compound & symmetry & case & theory & remark & result \\
\hline
orthorhombic Ga2MgN4Sn & Pmn2_1 & - & HSE06 hybrid DFT & - & magnetic moment per atom 0.00 Bohr magnetons per atom \\
MoAl4 & Cm & - & anisotropic Eliashberg theory in r2SCAN & - & anisotropic Eliashberg Tc (r2SCAN, with any spin-orbit correction) 0.6 K \\
trigonal ordered Mg0.125Zn0.875O & P3m1 & - & r2SCAN+rVV10 & - & K0 150 GPa \\
InAlSb2 & P-4m2 & - & Boltzmann equation in r2SCAN & - & coherence fraction κC/(κP + κC) at 300 K from r2SCAN BTE calculations 0.21 %; ratio of maximum to minimum directional lattice thermal conductivity at 300 K from the Boltzmann transport equation with the r2SCAN functional 1.29; lattice thermal conductivity along the least conductive direction at 300 K (BTE, r2SCAN) 14.25 W m-1 K-1; average phonon linewidth-to-frequency ratio at 300 K from the Boltzmann transport equation with r2SCAN 0.51 %; average κL (r2SCAN, 300 K) 17.0 W m-1 K-1 \\
tetragonal Cu2O2Sr & I4_1/amd & - & perturbation theory (r2SCAN+U) & - & high-frequency dielectric constant ε∞ used in the AMSET calculation 5.1 \\
AlCrMgO4 spinel(211) surface & Imma & - & r2SCAN+U & may be polar & γ_surf 2.02 J/m^2 \\
B2 FeCo & Pm-3m & - & r2SCAN meta-GGA & - & formation energy -0.22 eV atom⁻¹ \\
monoclinic Al22Mg7O40 & Cm & - & r2SCAN meta-GGA & - & K0 203 GPa \\
tetragonal GaHf2Sb3(112) surface & P-4m2 & - & r2SCAN meta-GGA & - & γ_surf 1.06 J/m^2 \\
HgInGa3As4S & R3m & - & r2SCAN+rVV10 & - & atomic volume 24.2 Å3/atom \\
Bi4Te & P-3m1 & (01-13) surface & r2SCAN+rVV10 & - & work function φ 4.25 eV \\
tetragonal Ag2Cu3 & I4/mmm & - & r2SCAN meta-GGA & - & rigidity modulus 34 GPa; E-modulus 93 GPa \\